First-principles data

We ran r2SCAN+rVV10 on the removal of one surface atom as SiF4(g) on Si(111) with one Cl on every top Si atom after Cl→F exchange of 7.8 per nm² (1.15 nm^2 surface supercell) (remark: not checked against measurements; an upper bound) and found that its ΔE_removal at the most favorable site found, with any ligands drawn from the surface is 4.76 eV.
We ran rev-vdW-DF2//r2SCAN+rVV10 on the removal of one surface atom as AlCl(g) on aluminum (100) surface, bare before adsorption, with 6.3 × 10¹⁴ Cl atoms/cm² adsorbed (1.27 nm^2 surface supercell) (remark: not checked against measurements; a rebuilt layer, which a real surface needn't reach; an upper bound) and found that its ΔE_removal at the most favorable site found, with any ligands drawn from the surface is 1.98 eV.
When the removal of one surface atom as Cu(g) on bare Cu(111) surface (0.66 nm^2 surface supercell) is calculated with r2SCAN+rVV10 (remark: not checked against measurements; an upper bound), the ΔE_removal at the most favorable site found, with any ligands drawn from the surface is 5.08 eV.
We ran r2SCAN+rVV10 on the removal of one surface atom as SiF(g) on Si₀.₅Ge₀.₅(100)-(2×1), with one H on each dimer atom, after replacing 1.6 H per nm² by F (1.23 nm^2 surface supercell) (remark: not checked against measurements; an upper bound; one random arrangement of the alloy) and found that its ΔE_removal at the most favorable site found, with any ligands drawn from the surface is 5.71 eV.